{"formula": "the gas-phase protolysis SiH2I2 + (CH3)2NNH2 → SiHI2NHN(CH3)2 + H2", "xc": "ωB97M-V//ωB97X-D3(BJ)", "enthalpy of reaction at 298 K [kJ mol⁻¹]": -63.2, "reaction free energy ΔG at 100 °C and 1 bar [kJ mol⁻¹]": -43.2, "reaction free energy ΔG at 200 °C and 1 bar [kJ mol⁻¹]": -37.5, "reaction free energy ΔG at 300 °C and 1 bar [kJ mol⁻¹]": -32.1, "reaction free energy ΔG at 400 °C and 1 bar [kJ mol⁻¹]": -26.8}
{"formula": "wurtzite AlN", "sg": "P63mc", "case": "Ge on Al's site next to Zr on Al's site, charge -1, spin 1/2, about Cs symmetry, nucleus: Al with 4 N at 1.87 to 1.90 Å, 3.01 Å from the atom with the most spin, mean of 2 alike", "xc": "r²SCAN on HSE06 geometries", "e²qQ/h of ²⁷Al [MHz]": -2.70, "local spin population from Voronoi analysis [electrons]": 0.026}